Q: What does optB88-vdW//rev-vdW-DF2 give for the elementary step CH3OH* → CH3O* + H* on Br-covered Mo(321) with 6.3 preadsorbed Br atoms per nm² (simulation cell of 1.11 nm² in the surface plane) (remark: not checked against measurements)?
A: The reaction energy (each species adsorbed separately) is -1.36 eV.

Task: estimate the RPBE//rev-vdW-DF2 result for the elementary step CH3CCH3* + * → CH3CCH2* + H* on Ni2Al3(10-11) with Al termination (remark: not checked against measurements).
Answer: reaction energy (each species adsorbed separately) 0.32 eV

Task: estimate the optB88-vdW//rev-vdW-DF2 result for W(CH3)6* + H* → W(CH3)5* + CH4* on W(110) (remark: this method puts whole depositions too far uphill).
Answer: reaction energy (each species adsorbed separately) -3.08 eV

Task: estimate the optB88-vdW//rev-vdW-DF2 result for TiCl4* + SiH3* -> TiCl3* + SiH3Cl* on Si/Ti-terminated Ti5Si3 (0001) (remark: this method puts whole depositions too far uphill; the program warned about an electronic state).
Answer: reaction energy (each species adsorbed separately) -0.67 eV

Task: estimate the optB88-vdW//rev-vdW-DF2 result for CH2CNCCH2(ads) → CH2CNCCH(ads) + H(ads) on CoSi2(110) with mixed Co/Si termination (remark: not checked against measurements).
Answer: reaction energy (each species adsorbed separately) 0.57 eV

Task: estimate the RPBE//rev-vdW-DF2 result for bond scission in MoCl5* yielding MoCl4* + Cl* on Si-terminated Mo3Si(110) after adsorption of an additional 8.9 Si atoms nm⁻² (simulation cell of 1.35 nm² in the surface plane) (remark: this method puts whole depositions too far uphill; it may split as it lands).
Answer: reaction energy (each species adsorbed separately) -0.24 eV

Q: What does r²SCAN on r²SCAN+rVV10 geometries give for the reaction Si-O + HBr → Si-Br + H-O of one molecule with one Si-O bond in non-crystalline SiO2 of normal mass density from a bond-switching simulation (scission of a representative 1.61 Å bond, with 4 O around the attacked silicon and 2 Si subtending 146° at the leaving oxygen) (remark: the same calculation in r2SCAN+rVV10 missed its lab check on reaction energies; the glass is a bond-switching model; the attacked bond doesn't fully break)?
A: The reaction energy (from the free gas and the empty glass, negative if favourable) is 1.82 eV.

Q: What does r²SCAN+rVV10//rev-vdW-DF2 give for the reaction Al(CH3CH(CH2)CH3)(dmap)* → Al(dmap)* + CH3CH(CH2)CH3* on Al/Cu-terminated θ-CuAl2(101) (dmap: 1-dimethylamino-2-propoxide) (remark: this method puts whole depositions too far uphill)?
A: The reaction energy (each species adsorbed separately) is 0.08 eV.